Simulation summary

Sr8CuAu2 (No. 12) by r2SCAN meta-GGA → intraband plasma frequency 2.33 eV, RMS Fermi velocity 3.27 ×10⁵ m/s, ρ0λ product 31.5 ×10⁻¹⁶ Ω m², smallest intraband plasma frequency 1.96 eV, Drude plasma energy (maximum over directions) 2.80 eV, electrical resistivity times electron mean free path (ρ·λ) for transport along the best axis 23.0 ×10⁻¹⁶ Ω m²